Simulation summary

crystal	system	functional	remark	result
amorphous phase of InGaZnO4 (270 K/ps quench)	In atom (bonded to 6 O at 2.12 to 2.22 Å), sample 6, generated by quenching, no defect introduced	HSE06 on r²SCAN geometries	such values missed their lab check, which had only other elements; a learned potential made the glass	QCC C_Q for In-115 -113 MHz
indium gallium oxide (amorphous, 3 In per 1 Ga)	In atom (bonded to 6 O; 3.97 Å from the defect) at interstitial H (charge -1; as H on metal; nearest metals In at 1.8 Å, In at 1.9 Å, Ga at 2.8 Å, Ga at 3.0 Å and Ga at 3.7 Å)	r2SCAN	such values missed their lab check, which had only other elements; a learned potential made the glass; usually not the lowest form at this charge	QCC C_Q for In-115 -143 MHz; asymmetry parameter of the nuclear quadrupole interaction 0.74
amorphous In-Ga-Zn oxide (In:Ga:Zn = 4:1:1)	In atom (bonded to 5 O; 3.06 Å from the defect) at an O vacancy holding two H (charge +2; as one H on metal and a hydroxyl; the missing O was bonded to 3 In and 1 Ga; nearest metals In at 2.2 Å, In at 2.2 Å, In at 2.3 Å, Ga at 2.4 Å and In at 3.1 Å)	r2SCAN	such values missed their lab check, which had only other elements; a learned potential made the glass	QCC C_Q for In-115 156 MHz; asymmetry parameter of the nuclear quadrupole interaction 0.46
In2O3 in the amorphous phase	In atom (bonded to 5 O; 3.50 Å from the defect) at interstitial H (charge -1; as H on metal; nearest metals In at 1.8 Å, In at 2.0 Å, In at 2.8 Å, In at 3.2 Å and In at 3.3 Å)	r2SCAN	such values missed their lab check, which had only other elements; a learned potential made the glass; usually not the lowest form at this charge	QCC C_Q for In-115 264 MHz; asymmetry parameter of the nuclear quadrupole interaction 0.79
amorphous multicomponent oxide with In, Ga and Zn cations in a mole ratio of 3:1:1	In atom (neighbours O at 2.18, 2.19, 2.21, 2.23 and 2.34 Å; H at 1.86 Å; nearest metal Zn at 3.02 Å; 1.86 Å from the defect) at interstitial H (charge -1; as H on metal; nearest metals In at 1.9 Å, In at 2.1 Å, In at 2.9 Å, In at 3.2 Å and In at 3.7 Å)	LAK on r²SCAN geometries	such values missed their lab check, which had only other elements; a learned potential made the glass; usually not the lowest form at this charge; includes a lasting rearrangement of the glass; the sign means little, as η is near 1	QCC C_Q for In-115 -184 MHz; asymmetry parameter of the nuclear quadrupole interaction 0.93
amorphous In-Ga-Zn oxide (In:Ga:Zn = 10:1:1)	In atom (neighbours O at 2.10, 2.11, 2.11 and 2.22 Å; H at 1.97 Å; nearest metal In at 3.24 Å; 1.97 Å from the defect) at an O vacancy holding one H (charge -1; as H on metal; the missing O was bonded to 3 In; nearest metals In at 2.1 Å, In at 2.2 Å, In at 2.4 Å, Ga at 2.9 Å and In at 3.5 Å)	LAK on r²SCAN geometries	such values missed their lab check, which had only other elements; a learned potential made the glass; it may ionize in a larger cell; metals trap two of the electrons, and in HSE06 such forms are almost never as stable as charge +1; includes a lasting rearrangement of the glass; the sign means little, as η is near 1	QCC C_Q for In-115 251 MHz; asymmetry parameter of the nuclear quadrupole interaction 0.92
amorphous multicomponent oxide with In, Ga and Zn cations in a mole ratio of 5:1:6	In atom (bonded to 5 O; 3.86 Å from the defect) at an O vacancy (charge 0; the missing O was bonded to 1 In and 3 Zn; nearest metals In at 1.5 Å, Zn at 1.8 Å, Zn at 1.9 Å, Zn at 2.6 Å and Zn at 3.0 Å)	HSE06 on r²SCAN geometries	such values missed their lab check, which had only other elements; a learned potential made the glass	QCC C_Q for In-115 270 MHz
amorphous multicomponent oxide with In, Ga and Zn cations in a mole ratio of 5:1:3	In atom (bonded to 6 O; 3.86 Å from the defect) at interstitial H (charge -1; as H on metal; nearest metals In at 1.8 Å, Zn at 1.9 Å, In at 2.7 Å, Zn at 2.8 Å and Zn at 3.6 Å)	HSE06 on r²SCAN geometries	such values missed their lab check, which had only other elements; a learned potential made the glass; usually not the lowest form at this charge; the sign means little, as η is near 1	QCC C_Q for In-115 194 MHz